O24P6Sb3V (R3), 121Sb nuclear gamma resonance (NGR) spectrum
functional: r2SCAN meta-GGA
mean isomer shift δ with respect to InSb: 10.03 mm/s

lanthanum ruthenium antimonide (LaRuSb3) (Pbcm), 121Sb nuclear gamma resonance (NGR) spectrum
functional: r²SCAN+rVV10
mean isomer shift δ with respect to InSb: -0.05 mm/s

barium indium gallium antimonide (Ba2InGa2Sb4) (C2/m), 121Sb nuclear gamma resonance (NGR) spectrum
functional: r²SCAN+rVV10
mean isomer shift δ with respect to InSb: -0.36 mm/s

gallium aluminum antimonide (GaAl2Sb3) (Cc), 121Sb nuclear gamma resonance (NGR) spectrum
functional: r²SCAN+rVV10
mean isomer shift δ with respect to InSb: 1.23 mm/s

CaSb3O(PO4)3 (P21/m), 121Sb Mössbauer spectrum
functional: r2SCAN meta-GGA
mean isomer shift δ with respect to InSb: -8.81 mm/s

niobium nickel antimonide (NbNi12Sb3) (P4/mmm), 121Sb nuclear gamma resonance (NGR) spectrum
functional: r2SCAN meta-GGA
mean isomer shift δ with respect to InSb: 3.18 mm/s

Sb4Se7Sn (P21/m), 121Sb nuclear gamma resonance (NGR) spectrum
functional: r²SCAN+rVV10
mean isomer shift δ with respect to InSb: -5.74 mm/s

Ca8Sb5Te (I-4), 121Sb nuclear gamma resonance (NGR) spectrum
functional: r²SCAN+rVV10
mean isomer shift δ with respect to InSb: 1.25 mm/s

Cs6GaSb3 (P21/m), 121Sb Mössbauer spectrum
functional: r²SCAN+rVV10
mean isomer shift δ with respect to InSb: 0.68 mm/s

barium tin antimonide (Ba2SnSb2) (Cmc21), 121Sb nuclear gamma resonance (NGR) spectrum
functional: r²SCAN+rVV10
mean isomer shift δ with respect to InSb: 0.37 mm/s

Fe2Sb3Se (Pm), 121Sb nuclear gamma resonance (NGR) spectrum
functional: r2SCAN meta-GGA
mean isomer shift δ with respect to InSb: -0.57 mm/s

Ba2LaAl2Sb4 (C2/m), 121Sb Mössbauer spectrum
functional: r²SCAN+rVV10
mean isomer shift δ with respect to InSb: 0.75 mm/s

lanthanum nickel silver antimonide (La2Ni3AgSb4) (P-4m2), 121Sb nuclear gamma resonance (NGR) spectrum
functional: r2SCAN meta-GGA
mean isomer shift δ with respect to InSb: 1.12 mm/s

barium strontium magnesium antimonide (BaSrMgSb2) (Cmc21), 121Sb nuclear gamma resonance (NGR) spectrum
functional: r²SCAN+rVV10
mean isomer shift δ with respect to InSb: 1.31 mm/s

titanium zinc antimonide (Ti2ZnSb3) (P-4m2), 121Sb nuclear gamma resonance (NGR) spectrum
functional: r2SCAN meta-GGA
mean isomer shift δ with respect to InSb: 0.33 mm/s

iron palladium antimonide (FePdSb4) (P2/m), 121Sb nuclear gamma resonance (NGR) spectrum
functional: r2SCAN meta-GGA
mean isomer shift δ with respect to InSb: -0.66 mm/s